Simulation summary

amorphous HfO2 with 6.7 OH per nm², surface Hf atom (bonded to 6 O, and to F of the adsorbate; 3.1 Å below the adsorbate-free surface's top heavy atom) beside reacted CF2 (turned into CHF2 (with H from the slab, on Hf and O)), coverage 0.84 per nm² | HSE06 ΔSCF on r2SCAN+rVV10 geometries (remark: its lab check passed, but had no case like this; one small patch, and a learned potential made the glass; other products may be lower; less sure for a transition metal in a compound) | Hf 4f7/2 relative binding energy (substrate line set to zero): 0.67 eV